Calculated properties

[r2SCAN] Ni3Si [Pm-3m], Be_i center: relaxation volume of one Be interstitial = 11.0 Å^3, change in total magnetic moment of the cell on adding one Be atom = 0.00 μ_B